DFT results

We ran PBEsol on Si: the Si(001) surface with 1 Hf, 1 N and 1 H added, and 1 Si removed, structure fcfe20 and found that its energy from the start is -1.43 eV.